the erbium aluminum hydride ErAlH6 [R-3m] was studied in HSE, where its largest local spin magnetic moment μ_spin equals 2.943 μ_B.
the magnesium mercury zinc telluride MgHgZn2Te4 [Amm2] (+2% equibiaxial strain in (010)) was studied in HSE, where its calculated direct gap E_g,dir equals 1.175 eV, its total energy per atom referenced to zero strain equals 6.045 meV atom⁻¹ and its average in-plane stress (tensile positive) equals 1.563 GPa.
PSe2 [R-3m] was studied in r²SCAN (remark: doubtful: it includes the strain energy of another functional's geometry), where its ΔH_f equals 0.05 eV atom⁻¹.
Mn2CoPt2Pd3 [Amm2] (at 10 GPa) was studied in r²SCAN, where its total magnetic moment per atom equals 1.40 Bohr magnetons per atom.